Computed values

Task: estimate the HSE result for gallium at the zinc position (Ga_{Zn}) in cubic zinc sulphide (remark: this charge state isn't settled).
Answer: distance from the Ga atom to its nearest neighbour, S (charge +1) 2.30 Å, displacement of the Ga atom from the lattice site (charge +1) 0.00 Å, distance from the Ga atom to its nearest neighbour, S (charge -1) 2.48 Å and displacement of the Ga atom from the lattice site (charge -1) 1.36 Å